Calculated properties

When MnFeVO₅ in Cmc2₁, No. 36 is calculated with r²SCAN+U, the maximum local magnetic moment is 3.93 μ_B, the saturation magnetic polarisation Js is 0.00 T and the energy gain of the FM state over the most stable alternative spin configuration is -111 meV per magnetic atom.
We ran DFT (r2SCAN) on Ca₄O₃ in P3̄, No. 147 (remark: the magnetic order is undecided) and found that its maximum local magnetic moment is 0.06 μ_B, its saturation magnetic polarisation Js is 0.02 T and its abs(P(EF)) is 2 %.
When MnMoBO₄ in Pnma, No. 62 is calculated with r²SCAN+U, the maximum local magnetic moment is 4.20 μ_B, the saturation magnetic polarisation Js is 0.00 T and the energy gain of the FM state over the most stable alternative spin configuration is -92 meV per magnetic atom.
We ran DFT (PBEsol) on La₄Co₅Ru in C2/m, No. 12 and found that its maximum local magnetic moment is 0.99 μ_B, its saturation magnetic polarisation Js is 0.00 T, its abs(P(EF)) is 0.00 % and its energy gain of the FM state over the most stable alternative spin configuration is -12 meV per magnetic atom.
We ran r²SCAN+U on Cu₈GeSi₃O₁₆ in C222, No. 21 and found that its maximum local magnetic moment is 0.71 μ_B, its saturation magnetic polarisation Js is 0.00 T and its energy gain of the FM state over the most stable alternative spin configuration is -10 meV per magnetic atom.
We ran r²SCAN+U+rVV10 on Bi2FePdO6 in P21/c and found that its maximum local magnetic moment is 3.85 μ_B, its saturation magnetic polarisation Js is 0.00 T and its energy gain of the FM state over the most stable alternative spin configuration is -5 meV per magnetic atom.
We ran DFT (r2SCAN) on Co₃Mo₈N₁₂ in P3̄1m, No. 162 (remark: the magnetic order is undecided) and found that its maximum local magnetic moment is 2.28 μ_B, its saturation magnetic polarisation Js is 0.00 T, its abs(P(EF)) is 0.00 % and its energy gain of the FM state over the most stable alternative spin configuration is -38 meV per magnetic atom.
When CuHfO3 in P63cm is calculated with r²SCAN+U (remark: the magnetic order is undecided), the maximum local magnetic moment is 0.72 μ_B, the saturation magnetic polarisation Js is 0.00 T and the energy gain of the FM state over the most stable alternative spin configuration is 0.0 meV per magnetic atom.